Calculated properties

beta-Ga2O3 [C2/m], interstitial Ar; DD-RSH-CAM; distance from the Ar atom to its nearest neighbour, O (charge 0): 2.29 Å
rhombohedral barium metatitanate [R3m, #160], Ar_i defect; HSE06 (remark: the guest may have taken a host atom's site); distance from the Ar atom to its nearest neighbour, O (charge +3): 2.38 Å; distance from the Ar atom to its nearest neighbour, O (charge +2): 2.33 Å; distance from the Ar atom to its nearest neighbour, Ti (charge 0): 2.45 Å
B-ditantalum pentoxide, Ar_i defect; HSE06 (remark: the guest may have taken a host atom's site; this charge state isn't settled); distance from the Ar atom to its nearest neighbour, O (charge +3): 2.54 Å
zircon (ZrSiO4), Ar_i defect; r2SCAN (remark: this charge state isn't settled); distance from the Ar atom to its nearest neighbour, O (charge -1): 2.36 Å; distance from the Ar atom to its nearest neighbour, O (charge -2): 2.37 Å